First-principles data

Calculations on the gas-phase oxidative addition CuCp + HCl → CuHCpCl with r2SCAN-D4//ωB97X-D3(BJ) (remark: the same calculation in ωB97M-V missed its lab check on transition metals' reaction enthalpies; a species has a lower, rearranged form; the path may end in a higher isomer of the product; a species is a high-lying triplet, not what would really form) yield an enthalpy of reaction at 298 K of 3.1 kJ/mol. Calculations on adsorbed Sn cluster of size n = 5 on Si(111) whose top Si atoms each carry one H (lowest form found, unreacted with the surface) with rev-vdW-DF2 (remark: the same calculation in r2SCAN+rVV10 missed its lab check; the intact adatom is only metastable; rests on an intact structure that is metastable against reacting with the surface) yield an Eb = [n E_adatom/slab − E_cluster/slab − (n − 1) E_slab]/n of 1.79 eV and a binding energy of one atom to the rest of the adsorbed cluster, relative to an isolated adatom (positive if bound) of 2.38 eV. Calculations on the first transition structure for scission of the Sn-O bond of Sn(OH)-OSnOH, a molecular model of SnO, by the F⁻ ion in water (3 further explicit waters, etchant at 1 mol/L, a path on which the metal first binds the new group; at this point: Sn-F forms) with B3LYP-D4/C-PCM yield a Sn(central)–O(leaving) bond length of 2.188 Å, a magnitude of the imaginary wavenumber of 58 1/cm, a forming Sn–F bond distance of 3.060 Å and a ∠(incoming group···central atom–leaving group) of 141 deg. With r2SCAN on HSE06 geometries, we obtain for Si-site Re in 4H-SiC (4H polytype, charge +1, spin 1, on the quasi-cubic site of Si, about C3v symmetry, nucleus: C with 3 Si at 1.90 to 1.91 Å and 1 Re at 1.99 Å, 1.99 Å from the atom with the most spin) a Voronoi spin population of the atom of 0.055 electrons. With RPBE//r2SCAN+rVV10, we obtain for the reaction O-H* + O-InMe(dmp)* → (O)2In(dmp)* + CH4 (later ligand exchange; following O-H* + InMe2(dmp) → O-InMe(dmp)* + CH4; the grafted In is bonded to one O and one OH of the surface; dmp = 3-dimethylaminopropyl) on hydroxylated bixbyite In2O3(111), OH_br density = 3.4 nm⁻² (br = bridging) (1.78 nm² cell) (remark: not checked against measurements; may be largely strain) a ΔE to the non-interacting products (reaction energy) of 0.96 eV, a reaction energy, final state = products on the surface before desorption of 1.06 eV and a desorption energy of the gaseous product of -0.10 eV. Calculations on the removal of one surface atom as GeO(g) on Ge(110) surface with each top-layer Ge bonded to one H, after 8.8 O/nm² are adsorbed (1.36 nm² cell) with rev-vdW-DF2//r2SCAN+rVV10 (remark: not checked against measurements; an upper bound) yield a removal energy at the easiest site found, with any ligands taken from the surface of 3.36 eV. With ωB97M-V/SMD//B3LYP-D4 with no outer waters, we obtain for the aqueous conversion of [Ti(H2PO4)(H2O)5]²⁺ (octahedral, doublet, ligand bound by 1 phosphoryl O, protonated at phosphoryl O ×2) to [Ti(H2PO4)(H2O)6]²⁺ (pentagonal bipyramidal, doublet, ligand bound by 1 phosphoryl O, protonated at phosphoryl O ×2) (balanced by liquid water; ligand, in any protonation state: phosphate) (remark: not checked against measurements) a standard Gibbs free energy change at 25 °C of 18.8 kJ/mol. With r2SCAN, we obtain for one carbon atom introduced into the amorphous TaC structure (in one cell, at the highest saddle of the easiest endless path, with nearby atoms Ta 2.03, Ta 2.04, Ta 2.05, C 2.06, Ta 2.15 Å away) (remark: a learned potential made the glass) a C Bader charge of -1.40 e, an estimated partial volume per C atom of 8.4 Å^3 and a maximum host-atom displacement (Ta atom) of 0.36 Å. Calculations on the aqueous species FeCl2(OH)(H2O)2⁻ (trigonal bipyramidal, quintet) with B3LYP-D4/C-PCM with no outer waters yield a length of the O–H bond to the most positive H atom of 0.971 Å, a zero-point vibrational energy of 160.4 kJ/mol and a number of atoms directly bonded to the iron atom of 5. Calculations on an O atom (bonded to 3 In and 1 Zn; 3.04 Å from the defect) at an O vacancy (charge 0; the missing O was bonded to 1 In and 2 Zn; nearest metals Zn at 1.6 Å, Zn at 1.6 Å, In at 1.8 Å, In at 3.1 Å and In at 3.6 Å) in amorphous In-Zn oxide (In:Zn = 5:1) with LAK on r2SCAN geometries (remark: such values missed their lab check; a learned potential made the glass) yield a ¹⁷O NMR quadrupolar coupling parameter C_Q of -2.47 MHz. Calculations on Hf-site La neighboring O-site S in monoclinic HfO2 (charge 0, spin 1/2, on the O site with 3 Hf at a mean 2.08 Å, about C1 symmetry, nucleus: Hf with 6 O at 2.04 to 2.24 Å and 1 S at 2.45 Å, 2.45 Å from the atom with the most spin) with HSE06 (remark: this charge is never the stable one) yield a Voronoi spin population of the atom of 0.010 electrons, a p-projected spin magnetization within the atom's PAW sphere of 0.001 electrons and an integrated d spin density inside the atomic PAW sphere of 0.006 electrons. With detailed balance with unit sticking on rev-vdW-DF2, we obtain for CH3CCH on Al-terminated Ni2Al3(10-11) (remark: this method missed its lab check on binding energies) a desorption rate constant at 200 °C, log10(k/s⁻¹) of -10.2, a desorption rate constant at 300 °C, log10(k/s⁻¹) of -5.4 and a desorption rate constant at 400 °C, log10(k/s⁻¹) of -2.0. Calculations on solid B3N3Cl6 (SMILES ClB1N(Cl)B(Cl)N(Cl)B(Cl)N1Cl) (molecular crystal, space group R3, 1 formula unit per primitive cell) with rev-vdW-DF2 yield a ⟨B–Cl⟩ of 1.748 Å, a ⟨B–N⟩ of 1.443 Å, a shortest Cl···B contact between neighbouring molecules of 3.47 Å, an intermolecular d_min(Cl···Cl) of 3.47 Å and a shortest Cl···N contact between neighbouring molecules of 3.50 Å. With RPBE//rev-vdW-DF2, we obtain for the reaction Mo(PF3)6* → Mo(PF3)5* + PF3* on Si-terminated tetragonal MoSi2(112) precovered with 2.4 H per nm² (1.65 nm² cell) an ETS − E(gas-phase reactant) of 1.87 eV and a change in transition-state energy from the clean surface, with both energies relative to the gas of -0.09 eV. With PBEsol, we obtain for fluorine segregated at the Ru(0001)∥TiN(001) coincidence interface (one solute atom per 1.01 nm², matched at 16:11 surface cells, rotated by 4.3°, TiN strained by 3.1% and -0.2%) (remark: the same calculation in r2SCAN missed its lab check; an idealized interface, with no sites tried inside the TiN) a ΔW_sep per solute atom (Rice-Wang), solute on the Ru fracture surface, negative for embrittlement of -1.70 eV. Calculations on an individual nickel adatom on the surface of monolayer 1T-HfSe2 with transition-state theory on rev-vdW-DF2 with r2SCAN+rVV10's prefactor (remark: the same calculation in r2SCAN+rVV10 missed its lab check on barriers) yield a hopping rate per path in the easiest direction at 25 °C of 0.0035 s⁻¹, a hopping rate per path in the easiest direction at 100 °C of 3.6 s⁻¹, a hopping rate per path in the easiest direction at 250 °C of 9900 s⁻¹ and a hopping rate per path in the easiest direction at 400 °C of 800000 s⁻¹.